At the HSE06 level, a Vac_Ag^× center (next to 3 Ag and 9 Pt) in Pt2Ag (P3) (36-atom cell) shows a N(E) within ~0.4 eV of EF of 0.587 states/eV per atom. At the r²SCAN level, W substituting for Nb in NbMnRh6 (P4/mmm) (1 in 4) shows a N(E) within ~0.4 eV of EF of 0.854 states/eV per atom, a near-EF spin polarization of 14.93 %, a net spin magnetic moment per cell of 15.3 Bohr magnetons and a largest local magnetic moment (spin contribution) of 3.972 Bohr magnetons.